Computed values

DFT-r2SCAN gives Pd_{Ta} in tantalum boride TaB2 (space group P6/mmm) a q_Bader(Pd) of -0.09 e, a μ(Pd) of 0 Bohr magnetons, a defect relaxation volume of 3.1 Å^3, a minimum Pd-B distance of 2.19 Å and a minimum Pd-Ta distance of 2.65 Å.
DFT-r2SCAN gives a single Ca interstitial in borosilicate glass containing four B per 15 Si atoms (charge state +2, averaged over cells) (remark: not checked against measurements; the glass is a bond-switching model) a diffusion barrier for 10 Å of travel starting at the global-minimum site of 1.20 eV.
detailed balance with unit sticking on r2SCAN+rVV10//rev-vdW-DF2 predicts that Al(Me-amd)(C2H5)2 adsorbed on Al/Cu-terminated θ-CuAl2(101) (Me-amd: N,N'-dimethylacetamidinate) (remark: the same calculation in rev-vdW-DF2 missed its lab check on binding energies) has a log10(k_des/s⁻¹) at 200 °C of 2.6, a log10(k_des/s⁻¹) at 300 °C of 5.6 and a log10(k_des/s⁻¹) at 400 °C of 7.6.
RPBE//rev-vdW-DF2 predicts that the reaction 4 Cu(s) + Cu(hfac)2(g) → 5 CuF2(s) + 8 C(s) + 2 CO2(g) + 2 HF(g) (hfac: hexafluoroacetylacetonate) (remark: this method missed its lab check, putting depositions too far uphill) has a ΔE_elec of reaction of -3.96 eV, a Gibbs free energy change at 200 °C for gaseous reactants and products each at 1 bar of -5.91 eV, a Gibbs free energy change at 300 °C for gaseous reactants and products each at 1 bar of -6.27 eV and a Gibbs free energy change at 400 °C for gaseous reactants and products each at 1 bar of -6.63 eV.
r2SCAN+rVV10 gives an unsupported (111) thin film of fluorite-structured CeO2 (Fm-3m) with 5 cation layers (O-to-N exchange at 3:2, 1× per face per 51 Å² cell) (remark: not checked against measurements) a surface energy per unit area (mean of both faces, relative to the crystal and free NH3 and H2O at 0 K) of 2.87 J/m^2, an energy relative to the bulk cubic (fluorite, Fm-3m) phase and free NH3 and H2O at 0 K of 913.3 meV per cation, a formation energy from the clean slab per 2 N substituted for 3 O (NH3 consumed, H2O released, negative if exothermic) of 5.774 eV, a magnitude of the vacuum-level offset between the two faces of 0.00 eV and a Δ(E_vac − E_VBM) relative to the bare film (bulk VBM, mean of the two faces) of -0.95 eV.
DD-RSH-CAM predicts that Re replacing Sn in ordered inverse spinel zinc orthostannate (space group P4_122) has a most positive stable charge of 3 e and a lowest thermodynamically stable charge state of 0.00 e.
RPBE//rev-vdW-DF2 gives the reaction Rh(cod)(Cp)* + O* → Rh(Cp)* + cyclo[CH(O)CH2CH2CHCHCH2CH2CH]* on Rh(111) precovered with 5.1 O per nm² (1.57 nm² cell, cod: 1,5-cyclooctadiene) (remark: the barrier may be too high, as the path starts above the reactants' lowest state; the clean surface's value is doubtful; only an estimate, as no saddle converged; the clean surface's cell may differ in width) a TS energy shift, covered minus clean surface, gas-referenced of 2.34 eV.
DFT-PBEsol gives perovskite CaTiO3 with Ca partly replaced by 1 Bi and 1 K in 8 formula units (0 K clamped monodomain response, lowest-energy atomic arrangement found, zero-stress geometry in Pm, axes a_pc ≤ b_pc ≤ c_pc) (remark: the same calculation in r2SCAN+rVV10 missed its lab check; the perovskite cell's tilts and polarity may come from its cation order; a very soft mode makes the permittivity uncertain along one axis; functionals disagree over twofold along one direction; functionals give different space groups; the cell is polar, so this may be a frozen ferroelectric's response; r2SCAN+rVV10 overestimates undoped CaTiO3's permittivity) an avg. static dielectric constant κ of 118, a zero-frequency relative permittivity along a of 144, a static dielectric tensor component ε_bb of 176 and a static dielectric constant along c of 32.8.